Within r2SCAN, monoclinic Al₂PtMo₄Nb (space group Pm) is found to have a volume of 15.5 Å3/atom.
Within r2SCAN, AgIn2PSe2 (space group I-4m2) is found to have a calculated smallest direct gap of 0.337 eV.
Within r2SCAN+rVV10, triclinic WZn₂CuO₆ (space group P1) is found to have a highest spin magnetic moment among all atomic sites of 0.670 μB.
monoclinic ordered Sn₀.₂Ge₀.₈S₀.₂Te₀.₈ (space group Cm) was studied in HSE06, where its calculated band-gap energy equals 0.65 eV.